Computed values

WC gives CdSbAs [R3m] a density of states N(E) averaged over approximately E_F ± 0.4 eV of 0.393 states/eV per atom.
WC predicts that Au2NiGa [P4/mmm] (lattice parameters set to Ir2NiGa values) has a magnetic moment per atom of 0.00 Bohr magnetons per atom.